Calculated properties

CdN3 (No. 14) by PET-OMat-S+D3(BJ) (machine-learned potential) => formation energy 0.30 eV/atom
C4Te6 (P21/c) by r²SCAN+D3(BJ) (remark: doubtful: it includes the strain energy of another functional's geometry) => formation energy 0.81 eV/atom
Hf2OsPdP2 (No. 115) by PET-OMat-S (machine-learned potential) => formation energy -0.65 eV/atom
Mn4Pt2CuAg (No. 21) by BEEF-vdW (remark: doubtful: it includes the strain energy of another functional's geometry) => formation energy -0.19 eV/atom
BaCu2Si (No. 160) by MACE-MPA-0 (machine-learned potential) => formation energy -0.22 eV/atom
Mg2Ga (No. 62) by r2SCAN meta-GGA => formation energy -0.14 eV/atom [observed: Mg2Ga (P-62c): formation enthalpy -27.2 kJ/mol (derived from measured fusion and liquid mixing enthalpies, fusion and mixing calorimetry)]
carbon dioxide-III by r²SCAN+rVV10 (remark: doubtful: it includes the strain energy of another functional's geometry) => formation energy -1.35 eV/atom
Hg2GeTe4 (No. 121) by PET-OMAD-S (machine-learned potential) => formation energy -0.06 eV/atom
IrSn (Pm-3m) by MS-B86bl (remark: doubtful: it includes the strain energy of another functional's geometry) => formation energy 0.11 eV/atom
Pd3Au2AgIn2 (No. 160) by optB88-vdW (remark: doubtful: it includes the strain energy of another functional's geometry) => formation energy -0.27 eV/atom
Pb2CdSnTe4 (No. 66) by LAK (remark: doubtful: it includes the strain energy of another functional's geometry) => formation energy -0.35 eV/atom
Sn5Si4C (No. 44) by DFT (PBEsol) => formation energy 0.41 eV/atom
MgSnBi2 (No. 59) by optB88-vdW (remark: doubtful: it includes the strain energy of another functional's geometry) => formation energy -0.03 eV/atom
Ca3ScNSb2 (No. 71) by DFT (PBEsol) => formation energy -1.24 eV/atom
Hf4Fe3Zn (No. 123) by vdW-DF-cx => formation energy -0.31 eV/atom
GePb3 (No. 59) by DFT (PBEsol) => formation energy 0.28 eV/atom